Relaxed structures from a DFT study of these cases:
- interstitial O in Ni5Al3 (Cmmm)
- off-center O on Al's site in Ni5Al3 (Cmmm)
- interstitial O next to a vacancy of Ni in Ni5Al3 (Cmmm)
- off-center O on Ni's site in Ni5Al3 (Cmmm)
- O at a vacancy of Ni near Ni on Al's site in Ni5Al3 (Cmmm)

They can include metastable forms and reference structures, such as a clean host or a free molecule. Learned potentials proposed many of the starting structures, and made any amorphous part.

A periodic cell (Al71Ni120O), relaxed in r2SCAN:
192
Lattice="0 -7.413 -11.1975 0 -7.413 11.1975 -13.1223 -7.413 0" pbc="T T T"
Al -9.94 -12.857 -9.479
Ni -11.342 -14.924 -9.293
Ni -8.079 -11.153 -9.343
Ni -5.087 -11.125 -9.334
Al -3.281 -9.481 -9.331
Ni -1.812 -7.405 -9.322
Ni -13.12 -14.833 -7.481
Al -9.83 -14.833 -7.494
Ni -11.46 -12.973 -7.507
Ni -8.23 -12.977 -7.497
Ni -9.83 -11.123 -7.481
Al -6.578 -11.129 -7.48
Ni -3.282 -11.123 -7.462
Ni -4.931 -9.274 -7.469
Ni -1.647 -9.272 -7.46
Al -3.291 -7.415 -7.467
Al -13.12 -16.461 -5.609
Ni -11.299 -14.816 -5.627
Ni -8.378 -14.826 -5.614
Al -13.115 -13.191 -5.62
Al -6.573 -13.187 -5.613
Al -9.837 -12.755 -5.61
Al -3.278 -12.76 -5.588
Ni -11.649 -11.133 -5.62
Ni -8.027 -11.122 -5.603
Ni -5.1 -11.124 -5.607
Ni -1.472 -11.124 -5.593
Al -9.834 -9.487 -5.6
Al -3.286 -9.481 -5.6
Al -6.565 -9.053 -5.596
Ni -4.756 -7.412 -5.597
Ni -1.811 -7.41 -5.613
Ni -11.471 -16.647 -3.773
Ni -11.476 -9.296 -3.756
Ni -8.2 -16.681 -3.733
Ni -13.118 -14.821 -3.743
Al -9.835 -14.817 -3.745
Ni -6.568 -14.828 -3.736
Ni -11.476 -12.974 -3.743
Ni -8.198 -12.969 -3.739
Ni -4.93 -12.973 -3.736
Ni -1.632 -12.975 -3.708
Al -13.118 -11.13 -3.745
Ni -9.838 -11.114 -3.725
Al -6.562 -11.115 -3.736
Ni -3.28 -11.119 -3.731
Al -0.016 -11.111 -3.732
Ni -8.206 -9.266 -3.725
Ni -4.919 -9.264 -3.732
Ni -1.642 -9.259 -3.74
Ni -6.564 -7.411 -3.723
Al -3.276 -7.413 -3.74
Ni -4.918 -5.561 -3.731
Ni -1.639 -5.562 -3.741
Ni -11.61 -18.438 -1.963
Al -13.05 -20.582 -1.868
Al -9.822 -16.863 -1.872
Al -13.112 -16.46 -1.871
Al -6.576 -16.483 -1.864
Ni -11.302 -14.817 -1.871
Ni -8.365 -14.819 -1.871
Ni -4.769 -14.833 -1.87
Al -13.117 -13.188 -1.871
Al -6.562 -13.176 -1.867
Al -9.836 -12.757 -1.869
Al -3.296 -12.753 -1.872
Ni -11.644 -11.124 -1.876
Ni -8.035 -11.113 -1.873
Ni -5.099 -11.111 -1.869
Al -3.269 -9.485 -1.865
Al -6.56 -9.046 -1.864
Ni -4.735 -7.415 -1.869
Ni -1.804 -7.418 -1.872
Al -6.555 -5.777 -1.86
Al -3.275 -5.353 -1.867
Ni -1.47 -3.718 -1.873
Al -0.019 -1.674 -1.876
Ni -1.445 -11.115 -1.839
Al -9.833 -9.437 -1.808
Ni -8.344 -7.407 -1.836
O -12.828 -20.4 0
Al -12.957 -18.535 0
Ni -9.877 -18.531 0
Ni -11.449 -16.651 0
Ni -8.198 -16.68 0
Ni -4.937 -16.694 0
Ni -13.116 -14.823 0
Al -9.825 -14.811 0
Ni -6.556 -14.823 0
Al -3.302 -14.837 0
Ni -11.475 -12.97 0
Ni -8.195 -12.966 0
Ni -4.934 -12.958 0
Ni -1.769 -12.991 0
Al -13.116 -11.129 0
Ni -9.835 -11.117 0
Al -6.574 -11.099 0
Ni -3.304 -11.1 0
Ni -11.5 -9.285 0
Ni -4.918 -9.257 0
Ni -1.61 -9.29 0
Ni -8.181 -9.24 0
Ni -9.901 -7.405 0
Ni -6.529 -7.405 0
Al -3.262 -7.425 0
Ni -8.209 -5.581 0
Ni -4.905 -5.561 0
Ni -1.634 -5.562 0
Al -6.58 -3.728 0
Ni -3.278 -3.707 0
Ni -1.645 -1.872 0
Ni -0.027 -0.086 0
Ni -1.445 -11.115 1.839
Al -9.833 -9.437 1.808
Ni -8.344 -7.407 1.836
Al -13.05 -20.582 1.868
Al -9.822 -16.863 1.872
Al -13.112 -16.46 1.871
Al -6.576 -16.483 1.864
Ni -11.302 -14.817 1.871
Ni -8.365 -14.819 1.871
Ni -4.769 -14.833 1.87
Al -13.117 -13.188 1.871
Al -6.562 -13.176 1.867
Al -9.836 -12.757 1.869
Al -3.296 -12.753 1.872
Ni -11.644 -11.124 1.876
Ni -8.035 -11.113 1.873
Ni -5.099 -11.111 1.869
Al -3.269 -9.485 1.865
Al -6.56 -9.046 1.864
Ni -4.735 -7.415 1.869
Ni -1.804 -7.418 1.872
Al -6.555 -5.777 1.86
Al -3.275 -5.353 1.867
Ni -1.47 -3.718 1.873
Al -0.019 -1.674 1.876
Ni -11.61 -18.438 1.963
Ni -8.2 -16.681 3.733
Ni -13.118 -14.821 3.743
Al -9.835 -14.817 3.745
Ni -6.568 -14.828 3.736
Ni -11.476 -12.974 3.743
Ni -8.198 -12.969 3.739
Ni -4.93 -12.973 3.736
Ni -1.632 -12.975 3.708
Al -13.118 -11.13 3.745
Ni -9.838 -11.114 3.725
Al -6.562 -11.115 3.736
Ni -3.28 -11.119 3.731
Al -0.016 -11.111 3.732
Ni -8.206 -9.266 3.725
Ni -4.919 -9.264 3.732
Ni -1.642 -9.259 3.74
Ni -6.564 -7.411 3.723
Al -3.276 -7.413 3.74
Ni -4.918 -5.561 3.731
Ni -1.639 -5.562 3.741
Ni -11.471 -16.647 3.773
Ni -11.476 -9.296 3.756
Al -13.12 -16.461 5.609
Ni -11.299 -14.816 5.627
Ni -8.378 -14.826 5.614
Al -13.115 -13.191 5.62
Al -6.573 -13.187 5.613
Al -9.837 -12.755 5.61
Al -3.278 -12.76 5.588
Ni -11.649 -11.133 5.62
Ni -8.027 -11.122 5.603
Ni -5.1 -11.124 5.607
Ni -1.472 -11.124 5.593
Al -9.834 -9.487 5.6
Al -3.286 -9.481 5.6
Al -6.565 -9.053 5.596
Ni -4.756 -7.412 5.597
Ni -1.811 -7.41 5.613
Ni -13.12 -14.833 7.481
Al -9.83 -14.833 7.494
Ni -11.46 -12.973 7.507
Ni -8.23 -12.977 7.497
Ni -9.83 -11.123 7.481
Al -6.578 -11.129 7.48
Ni -3.282 -11.123 7.462
Ni -4.931 -9.274 7.469
Ni -1.647 -9.272 7.46
Al -3.291 -7.415 7.467
Ni -11.342 -14.924 9.293
Ni -8.079 -11.153 9.343
Ni -5.087 -11.125 9.334
Al -3.281 -9.481 9.331
Ni -1.812 -7.405 9.322
Al -9.94 -12.857 9.479

A periodic cell (Al71Ni120O), relaxed in r2SCAN:
192
Lattice="0 -7.413 -11.1975 0 -7.413 11.1975 -13.1223 -7.413 0" pbc="T T T"
Ni -11.34 -14.761 -9.331
Al -9.832 -12.753 -9.331
Ni -8.022 -11.12 -9.331
Ni -5.106 -11.118 -9.331
Al -3.318 -9.449 -9.331
Ni -1.822 -7.394 -9.331
Al -9.833 -14.866 -7.511
Ni -11.468 -12.962 -7.46
Ni -8.206 -12.975 -7.464
Ni -9.838 -11.115 -7.461
Al -6.555 -11.128 -7.462
Ni -3.311 -11.107 -7.461
Ni -4.945 -9.251 -7.461
Ni -1.579 -9.284 -7.493
Al -3.271 -7.42 -7.462
Ni -0.011 -7.371 -7.447
Ni -1.43 -11.124 -5.684
Al -13.112 -16.459 -5.605
Ni -11.296 -14.79 -5.588
Ni -8.381 -14.824 -5.616
Al -6.56 -13.193 -5.601
Al -9.838 -12.758 -5.598
Al -3.276 -12.75 -5.601
Ni -11.656 -11.118 -5.582
Ni -8.021 -11.124 -5.596
Ni -5.093 -11.116 -5.593
Al -9.833 -9.49 -5.588
Al -3.266 -9.484 -5.616
Al -6.56 -9.05 -5.593
Ni -4.75 -7.407 -5.605
Ni -1.812 -7.41 -5.595
Al 0 -5.761 -5.587
Ni -11.481 -16.693 -3.753
Al -0.012 -11.121 -3.762
Ni -1.637 -9.269 -3.755
Ni -8.195 -16.679 -3.741
Ni -13.118 -14.824 -3.733
Al -9.831 -14.827 -3.742
Ni -6.556 -14.826 -3.735
Ni -11.481 -12.965 -3.717
Ni -8.191 -12.974 -3.738
Ni -4.922 -12.97 -3.73
Ni -1.635 -12.972 -3.75
Ni -9.832 -11.119 -3.731
Al -6.557 -11.119 -3.728
Ni -3.27 -11.119 -3.743
Ni -11.481 -9.28 -3.712
Ni -8.195 -9.266 -3.724
Ni -4.918 -9.267 -3.732
Ni -6.556 -7.413 -3.73
Al -3.284 -7.414 -3.737
Ni -4.922 -5.557 -3.735
Ni -1.635 -5.559 -3.715
Al -0.012 -3.708 -3.703
Ni -11.656 -18.531 -1.883
Al -9.833 -16.903 -1.877
Al -6.56 -16.463 -1.872
Ni -11.302 -14.876 -1.905
Ni -8.366 -14.831 -1.881
Ni -4.75 -14.82 -1.86
Al -6.572 -13.179 -1.854
Al 0 -13.174 -1.878
Al -9.818 -12.757 -1.883
Al -3.28 -12.755 -1.874
Ni -11.64 -11.128 -1.852
Ni -8.025 -11.113 -1.872
Ni -5.094 -11.118 -1.857
Ni -1.465 -11.117 -1.878
Al -9.842 -9.47 -1.859
Al -3.276 -9.481 -1.874
Al -6.571 -9.053 -1.852
Al -0.005 -9.059 -1.88
Al -13.112 -9.046 -1.86
Ni -4.747 -7.417 -1.87
Ni -1.815 -7.417 -1.878
Al -6.56 -5.78 -1.864
Al -3.276 -5.337 -1.864
Al -13.116 -13.187 -1.843
Ni -8.381 -7.411 -1.849
Ni -1.43 -3.711 -1.781
Ni -11.389 -13.079 -0.096
Ni -11.468 -20.375 -0.005
Al -13.119 -18.532 -0.006
Ni -9.838 -18.528 -0.004
Ni -11.482 -16.684 -0.008
Ni -8.183 -16.691 -0.005
Ni -4.945 -16.664 -0.004
Al -9.809 -14.862 -0.015
Ni -6.578 -14.805 0.003
Al -3.271 -14.833 -0.003
Ni -0.011 -14.784 -0.018
Ni -8.249 -12.953 0.019
Ni -4.918 -12.969 0.005
Ni -1.654 -12.959 -0.007
Ni -9.889 -11.089 0.005
Al -6.58 -11.123 0.015
Ni -3.284 -11.113 -0.005
Ni -8.214 -9.285 0.029
Ni -4.924 -9.27 0.001
Ni -1.637 -9.269 -0.004
Ni -11.504 -9.189 -0.036
Al -9.833 -7.453 0.046
Ni -6.561 -7.418 0.002
Al -3.278 -7.418 -0.007
Ni 0.001 -7.415 -0.014
Ni -8.206 -5.562 -0.001
Ni -4.92 -5.566 -0.005
Ni -1.657 -5.549 0.007
Al -6.555 -3.715 -0.003
Ni -3.311 -3.694 -0.004
Ni -1.579 -1.871 0.028
Al -12.945 -11.117 0.094
Ni -11.653 -18.527 1.866
Al -9.832 -16.902 1.866
Al -13.114 -16.456 1.866
Al -6.564 -16.456 1.866
Ni -11.267 -14.836 1.866
Ni -8.378 -14.823 1.866
Ni -4.757 -14.806 1.866
Al -13.089 -13.323 1.866
Al -6.591 -13.162 1.866
Al -0.012 -13.165 1.866
Al -3.277 -12.751 1.866
Al -9.941 -12.705 1.866
O -12.765 -11.526 1.866
Ni -8.133 -11.071 1.866
Ni -5.085 -11.119 1.866
Ni -1.465 -11.112 1.866
Al -3.277 -9.48 1.866
Ni -9.942 -9.391 1.866
Al -6.564 -9.064 1.866
Al -13.087 -8.944 1.866
Ni -8.334 -7.41 1.866
Ni -4.749 -7.425 1.866
Ni -1.826 -7.417 1.866
Al -6.56 -5.776 1.866
Al -3.311 -5.365 1.866
Ni -1.641 -3.674 1.866
Al -12.945 -11.117 3.639
Al -13.119 -18.532 3.739
Ni -11.482 -16.684 3.741
Ni -8.183 -16.691 3.738
Al -9.809 -14.862 3.748
Ni -6.578 -14.805 3.73
Ni -8.249 -12.953 3.714
Ni -4.918 -12.969 3.727
Ni -1.654 -12.959 3.74
Ni -9.889 -11.089 3.728
Al -6.58 -11.123 3.717
Ni -3.284 -11.113 3.737
Ni -8.214 -9.285 3.703
Ni -4.924 -9.27 3.732
Ni -1.637 -9.269 3.736
Ni -6.561 -7.418 3.73
Al -3.278 -7.418 3.74
Ni 0.001 -7.415 3.746
Ni -4.92 -5.566 3.737
Ni -1.657 -5.549 3.726
Ni -11.389 -13.079 3.829
Ni -11.504 -9.189 3.769
Ni -11.302 -14.876 5.638
Ni -8.366 -14.831 5.613
Al -13.116 -13.187 5.575
Al -6.572 -13.179 5.587
Al -9.818 -12.757 5.615
Al -3.28 -12.755 5.606
Ni -11.64 -11.128 5.584
Ni -8.025 -11.113 5.604
Ni -5.094 -11.118 5.59
Ni -1.465 -11.117 5.611
Al -9.842 -9.47 5.592
Al -3.276 -9.481 5.606
Al -6.571 -9.053 5.584
Al -0.005 -9.059 5.613
Ni -4.747 -7.417 5.602
Ni -1.815 -7.417 5.61
Ni -11.481 -12.965 7.45
Ni -13.118 -14.824 7.466
Al -9.831 -14.827 7.474
Ni -8.191 -12.974 7.47
Ni -9.832 -11.119 7.463
Al -6.557 -11.119 7.46
Ni -3.27 -11.119 7.476
Ni -4.918 -9.267 7.465
Ni -1.637 -9.269 7.487
Al -3.284 -7.414 7.47
Ni -11.296 -14.79 9.321
Al -9.838 -12.758 9.331
Ni -8.021 -11.124 9.329
Ni -5.093 -11.116 9.326
Al -3.266 -9.484 9.348
Ni -1.812 -7.41 9.327

A periodic cell (Al71Ni120O, net moment 1 μB), relaxed in r2SCAN:
192
Lattice="0 -7.413 -11.1975 0 -7.413 11.1975 -13.1223 -7.413 0" pbc="T T T"
Ni -11.331 -14.709 -9.35
Al -9.826 -12.746 -9.331
Ni -8.024 -11.112 -9.335
Ni -5.089 -11.119 -9.327
Al -3.286 -9.469 -9.323
Ni -1.82 -7.4 -9.329
Al -9.86 -14.873 -7.51
Ni -13.12 -14.803 -7.461
Ni -11.475 -12.951 -7.455
Ni -8.209 -12.981 -7.465
Ni -9.835 -11.113 -7.463
Al -6.565 -11.123 -7.467
Ni -3.292 -11.121 -7.466
Ni -4.931 -9.263 -7.466
Ni -1.585 -9.297 -7.489
Al -3.27 -7.424 -7.463
Ni -11.303 -14.789 -5.576
Ni -8.384 -14.826 -5.621
Al -6.563 -13.193 -5.603
Al -9.839 -12.761 -5.604
Al -3.276 -12.756 -5.607
Ni -11.656 -11.116 -5.585
Ni -8.023 -11.12 -5.599
Ni -5.094 -11.12 -5.602
Ni -1.451 -11.127 -5.639
Al -9.836 -9.482 -5.595
Al -3.269 -9.485 -5.612
Al -0.011 -9.051 -5.587
Al -6.556 -9.047 -5.604
Ni -4.744 -7.409 -5.603
Ni -1.814 -7.415 -5.597
Al -0.005 -5.766 -5.595
Ni -11.483 -16.69 -3.744
Ni -8.19 -16.681 -3.735
Al -9.828 -14.826 -3.739
Ni -6.559 -14.829 -3.738
Ni -11.483 -12.969 -3.734
Ni -8.195 -12.975 -3.737
Ni -4.921 -12.974 -3.735
Ni -1.647 -12.973 -3.738
Ni -9.834 -11.121 -3.739
Al -6.551 -11.12 -3.735
Ni -3.282 -11.118 -3.738
Al -0.015 -11.122 -3.742
Ni -11.485 -9.271 -3.727
Ni -8.185 -9.262 -3.742
Ni -4.922 -9.264 -3.732
Ni -1.648 -9.266 -3.736
Ni -6.551 -7.408 -3.736
Al -3.282 -7.41 -3.73
Ni 0 -7.413 -3.733
Ni -4.912 -5.555 -3.732
Ni -1.638 -5.558 -3.721
Al -0.019 -3.705 -3.716
Ni -11.656 -18.53 -1.876
Al -9.834 -16.901 -1.876
Al -6.555 -16.461 -1.865
Ni -11.305 -14.87 -1.899
Ni -8.369 -14.829 -1.872
Ni -4.746 -14.825 -1.861
Al -13.109 -13.185 -1.867
Al -6.566 -13.186 -1.859
Al -0.009 -13.179 -1.871
Al -9.846 -12.769 -1.881
Al -3.288 -12.758 -1.87
Ni -11.654 -11.124 -1.876
Ni -8.016 -11.127 -1.883
Ni -5.098 -11.117 -1.857
Ni -1.478 -11.117 -1.871
Al -9.806 -9.468 -1.907
Al -3.285 -9.475 -1.867
Al -6.573 -9.055 -1.852
Al -0.009 -9.061 -1.876
Ni -8.356 -7.397 -1.874
Ni -4.746 -7.41 -1.861
Ni -1.808 -7.401 -1.864
Al -6.551 -5.769 -1.87
Al -0.005 -1.635 -1.854
Al -3.257 -5.329 -1.849
Ni -1.403 -3.699 -1.771
Ni -11.396 -9.096 -0.171
Ni -11.476 -13.079 -0.062
Ni -9.845 -11.133 -0.071
Ni -11.481 -20.366 -0.013
Ni -9.837 -18.528 -0.004
Ni -11.478 -16.684 -0.006
Ni -8.195 -16.682 -0.003
Ni -4.917 -16.671 0.002
Al -9.827 -14.844 -0.008
Ni -6.571 -14.813 0.004
Al -3.27 -14.831 0.001
Ni -0.026 -14.797 -0.002
Ni -8.236 -12.962 0.018
Ni -4.922 -12.972 0.006
Ni -1.66 -12.955 -0.006
Al -6.583 -11.118 0.012
Ni -3.294 -11.114 -0.002
Al -0.003 -11.115 -0.006
Ni -8.233 -9.283 0.021
Ni -4.924 -9.259 0.003
Ni -1.651 -9.271 -0.001
Al -9.795 -7.399 0.021
Ni -6.569 -7.418 0.001
Al -3.266 -7.397 0.001
Ni -0.008 -7.44 -0.014
Ni -4.931 -5.564 0
Ni -8.188 -5.546 -0.005
Ni -1.583 -5.531 0.03
Al -6.548 -3.7 0
Ni -3.293 -3.712 0.011
Ni -1.621 -1.882 0.034
Al -12.897 -11.133 0.162
O -11.835 -10.177 1.356
Ni -11.653 -18.529 1.865
Al -9.837 -16.894 1.867
Al -13.119 -16.467 1.866
Al -6.565 -16.455 1.865
Ni -11.299 -14.836 1.863
Ni -8.385 -14.812 1.867
Ni -4.753 -14.816 1.868
Al -13.096 -13.235 1.877
Al -6.583 -13.166 1.865
Al -0.021 -13.161 1.867
Al -3.281 -12.755 1.867
Al -9.985 -12.686 1.86
Ni -8.128 -11.094 1.867
Ni -5.091 -11.118 1.864
Ni -1.473 -11.111 1.866
Al -3.285 -9.476 1.866
Ni -10 -9.448 1.883
Al -6.572 -9.064 1.863
Al -13.113 -8.981 1.885
Ni -8.354 -7.425 1.872
Ni -4.754 -7.416 1.864
Ni -1.81 -7.422 1.87
Al -6.57 -5.777 1.868
Al -3.293 -5.365 1.866
Ni -1.521 -3.729 1.869
Ni -11.479 -16.684 3.737
Ni -8.195 -16.675 3.732
Al -9.841 -14.83 3.735
Ni -6.568 -14.811 3.726
Ni -8.239 -12.96 3.711
Ni -4.918 -12.97 3.727
Ni -1.652 -12.964 3.737
Al -13.015 -11.142 3.654
Al -6.58 -11.122 3.717
Ni -3.287 -11.115 3.734
Al -0.001 -11.116 3.737
Ni -8.232 -9.292 3.697
Ni -4.924 -9.266 3.729
Ni -1.647 -9.27 3.734
Ni -6.566 -7.421 3.728
Al -3.278 -7.409 3.733
Ni -0.003 -7.436 3.749
Ni -4.926 -5.563 3.732
Ni -1.617 -5.552 3.72
Ni -11.489 -13.03 3.778
Ni -9.884 -11.111 3.756
Ni -11.495 -9.218 3.871
Ni -11.309 -14.855 5.622
Ni -8.369 -14.824 5.593
Al -6.565 -13.181 5.586
Al -9.844 -12.759 5.599
Al -3.28 -12.756 5.602
Ni -11.658 -11.128 5.602
Ni -8.024 -11.122 5.604
Ni -5.093 -11.118 5.589
Ni -1.471 -11.117 5.604
Al -9.829 -9.476 5.613
Al -3.281 -9.48 5.603
Al -6.578 -9.056 5.579
Al -0.006 -9.06 5.608
Ni -4.751 -7.418 5.596
Ni -1.813 -7.411 5.6
Al 0 -5.776 5.604
Al -9.827 -14.819 7.46
Ni -11.48 -12.97 7.464
Ni -8.192 -12.969 7.459
Ni -9.835 -11.12 7.462
Al -6.553 -11.118 7.459
Ni -3.265 -11.117 7.476
Ni -4.921 -9.268 7.462
Ni -1.638 -9.264 7.477
Al -3.286 -7.416 7.465
Ni -0.002 -7.412 7.466
Ni -11.301 -14.791 9.304
Al -9.833 -12.75 9.328
Ni -8.016 -11.117 9.329
Ni -5.089 -11.118 9.327
Al -3.264 -9.493 9.342
Ni -1.819 -7.414 9.329

A periodic cell (Al71Ni120O), relaxed in r2SCAN:
192
Lattice="0 -7.413 -11.1975 0 -7.413 11.1975 -13.1223 -7.413 0" pbc="T T T"
Al -9.834 -12.754 -9.325
Ni -8.028 -11.119 -9.326
Ni -5.102 -11.129 -9.332
Al -3.297 -9.486 -9.33
Ni -1.787 -7.432 -9.329
Ni -11.354 -14.7 -9.232
Al -9.817 -14.885 -7.507
Ni -8.206 -12.979 -7.468
Ni -9.835 -11.111 -7.46
Al -6.56 -11.127 -7.462
Ni -3.277 -11.118 -7.469
Ni -4.927 -9.267 -7.466
Ni -1.621 -9.265 -7.501
Al -3.282 -7.416 -7.474
Ni -0.005 -7.406 -7.473
Ni -11.475 -12.939 -7.431
Al -13.12 -16.463 -5.614
Ni -11.295 -14.838 -5.627
Ni -8.375 -14.829 -5.612
Al -6.559 -13.19 -5.602
Al -9.832 -12.77 -5.609
Al -3.284 -12.759 -5.597
Ni -11.648 -11.11 -5.581
Ni -8.025 -11.123 -5.598
Ni -5.095 -11.117 -5.593
Ni -1.474 -11.117 -5.606
Al -9.834 -9.48 -5.593
Al -3.276 -9.478 -5.61
Al -6.562 -9.054 -5.593
Ni -4.751 -7.415 -5.601
Ni -1.818 -7.419 -5.607
Al -0.001 -5.783 -5.608
Ni -11.472 -13.009 -3.777
Ni -11.478 -16.677 -3.741
Ni -8.192 -16.68 -3.736
Al -9.834 -14.833 -3.745
Ni -6.562 -14.825 -3.736
Ni -8.196 -12.977 -3.735
Ni -4.925 -12.969 -3.729
Ni -1.643 -12.968 -3.735
Ni -9.828 -11.136 -3.744
Al -6.568 -11.117 -3.723
Ni -3.282 -11.116 -3.733
Al 0.001 -11.112 -3.744
Ni -11.472 -9.273 -3.716
Ni -8.209 -9.271 -3.722
Ni -4.926 -9.266 -3.726
Ni -1.64 -9.266 -3.74
Ni -6.574 -7.417 -3.724
Al -3.283 -7.417 -3.735
Ni 0.001 -7.418 -3.742
Ni -4.924 -5.565 -3.726
Ni -1.647 -5.571 -3.741
Al -0.023 -3.721 -3.739
Ni -11.628 -11.227 -1.972
Al -13.113 -20.578 -1.877
Ni -11.65 -18.523 -1.873
Al -9.835 -16.893 -1.87
Al -13.119 -16.459 -1.871
Al -6.56 -16.47 -1.866
Ni -11.299 -14.832 -1.873
Ni -8.368 -14.829 -1.873
Ni -4.763 -14.819 -1.866
Al -13.116 -13.198 -1.872
Al -6.571 -13.174 -1.861
Al -9.822 -12.771 -1.866
Al -3.28 -12.757 -1.867
Ni -8.046 -11.105 -1.857
Ni -5.096 -11.112 -1.859
Ni -1.464 -11.113 -1.872
Al -9.895 -9.489 -1.854
Al -3.277 -9.477 -1.866
Al -13.034 -9.069 -1.869
Al -6.583 -9.043 -1.85
Ni -4.747 -7.415 -1.866
Ni -1.811 -7.409 -1.87
Al -6.585 -5.796 -1.859
Al -3.272 -5.342 -1.865
Ni -8.435 -7.427 -1.809
Ni -1.444 -3.712 -1.84
Ni -13.117 -22.149 -0.005
Ni -11.453 -20.361 0.004
Al -13.117 -18.523 -0.002
Ni -9.832 -18.521 0.003
Ni -11.478 -16.677 0
Ni -8.191 -16.681 0
Ni -4.936 -16.69 -0.001
Ni -13.116 -14.826 0.002
Al -9.824 -14.839 -0.001
Ni -6.562 -14.819 0.001
Al -3.291 -14.82 0.001
Ni -11.445 -12.998 0.001
Ni -8.215 -12.957 0.004
Ni -4.925 -12.963 0.004
Ni -1.64 -12.958 -0.005
Al -12.96 -11.128 0.003
Ni -9.898 -11.08 0.015
Al -6.573 -11.106 0.01
Ni -3.278 -11.118 -0.001
O -12.81 -9.271 -0.011
Ni -8.242 -9.276 0.02
Ni -4.914 -9.262 0
Ni -1.637 -9.262 -0.001
Ni -6.564 -7.421 0
Al -3.267 -7.401 -0.001
Ni -8.233 -5.586 0.005
Ni -4.926 -5.571 -0.003
Ni -1.613 -5.536 0.002
Al -6.574 -3.727 -0.001
Ni -3.305 -3.724 -0.002
Ni -1.755 -1.837 0.003
Al -9.984 -7.544 0.077
Ni -9.934 -9.358 1.844
Ni -8.347 -7.409 1.834
Ni -1.449 -3.704 1.837
Ni -11.651 -18.522 1.874
Al -9.836 -16.892 1.871
Al -13.121 -16.462 1.87
Al -6.559 -16.472 1.865
Ni -11.303 -14.834 1.87
Ni -8.364 -14.829 1.871
Ni -4.768 -14.815 1.866
Al -13.102 -13.178 1.872
Al -6.582 -13.16 1.862
Al -0.022 -13.145 1.876
Al -9.822 -12.784 1.874
Al -3.27 -12.763 1.864
Ni -8.105 -11.06 1.856
Ni -5.077 -11.115 1.863
Ni -1.467 -11.108 1.87
Al -3.274 -9.469 1.864
Al -12.986 -9.074 1.853
Al -6.561 -9.052 1.859
Ni -4.745 -7.41 1.864
Ni -1.802 -7.401 1.869
Al -6.568 -5.777 1.863
Al -3.271 -5.339 1.862
Ni -11.585 -11.186 1.972
Ni -11.481 -16.678 3.741
Ni -8.191 -16.679 3.735
Al -9.836 -14.834 3.742
Ni -6.561 -14.821 3.73
Ni -8.199 -12.97 3.732
Ni -4.923 -12.968 3.723
Ni -1.652 -12.968 3.739
Ni -9.826 -11.107 3.723
Al -6.569 -11.117 3.714
Ni -3.283 -11.115 3.733
Al -0.001 -11.111 3.746
Ni -11.485 -9.286 3.73
Ni -8.199 -9.281 3.705
Ni -4.918 -9.264 3.728
Ni -1.641 -9.263 3.738
Ni -6.559 -7.413 3.726
Al -3.278 -7.413 3.735
Ni 0 -7.416 3.738
Ni -4.915 -5.561 3.729
Ni -1.644 -5.566 3.736
Al -0.016 -3.718 3.731
Ni -11.468 -13.001 3.768
Ni -11.306 -14.836 5.615
Ni -8.363 -14.827 5.597
Al -6.557 -13.185 5.598
Al -3.29 -12.761 5.6
Al -9.832 -12.749 5.592
Ni -11.649 -11.109 5.585
Ni -8.02 -11.121 5.597
Ni -5.095 -11.116 5.591
Ni -1.478 -11.118 5.603
Al -9.83 -9.483 5.591
Al -3.277 -9.477 5.609
Al -6.571 -9.054 5.582
Al 0 -9.05 5.612
Ni -4.748 -7.417 5.601
Ni -1.812 -7.414 5.611
Al 0.001 -5.776 5.606
Ni -11.472 -12.942 7.433
Ni -13.111 -14.82 7.482
Al -9.814 -14.82 7.455
Ni -8.202 -12.971 7.467
Ni -9.835 -11.113 7.463
Al -6.557 -11.124 7.462
Ni -3.281 -11.122 7.469
Ni -4.927 -9.266 7.462
Ni -1.628 -9.265 7.491
Al -3.283 -7.413 7.473
Ni -11.27 -14.749 9.27
Al -9.836 -12.753 9.338
Ni -8.027 -11.123 9.327
Ni -5.104 -11.131 9.331
Al -3.293 -9.488 9.328
Ni -1.798 -7.422 9.327
